Computed values

HSE06 ΔSCF on r2SCAN geometries gives a Zn atom (neighbours O at 1.96, 2.00 and 2.06 Å; H at 1.59 Å; nearest metal In at 3.05 Å; 1.59 Å from the defect) at an O vacancy holding two H (charge 0; as two H on metals; the missing O was bonded to 2 In and 2 Zn; nearest metals Zn at 1.8 Å, Zn at 2.0 Å, In at 2.2 Å, Ga at 3.4 Å and Ga at 3.5 Å) in a-InGaZnO4 cooled at a rate of 270 × 10¹² K/s (remark: not checked against measurements; a learned potential made the glass; includes a lasting rearrangement of the glass) a core-level Zn 2p binding-energy shift (relative to its element's mean in the defect-free film) of 0.04 eV.